Simulation summary

strained cells' stresses (r²SCAN+rVV10) run on InCd₂AgS₄ in Cm, #8 finished: longitudinal modulus C_L as entered in AMSET = 78 GPa
strained cells' stresses (r²SCAN+rVV10) run on Cd₂HgMgS₄ in I-42m, #121 finished: longitudinal modulus C_L as entered in AMSET = 84 GPa